Simulation summary

* h-BN [P63/mmc, hexagonal], nitrogen–carbon complex (N_B–C_B), at the measured lattice, charge 0, spin 1/2, about C1 symmetry, nucleus: B with 3 N at 1.43 to 1.44 Å, 2.42 Å from the atom with the most spin, the lower in isotropic coupling's size of 2 such: r²SCAN on HSE06 geometries ¹¹B quadrupolar coupling constant CQ 3.63 MHz, Voronoi spin population of the atom 0.013 electrons